Calculated properties

| formula | space group | functional | volume [Å³/atom] |
|---|---|---|---|
| trigonal AlLaLi₂O₄ | P3₁21, no. 152 | HSE06 | 11.4 |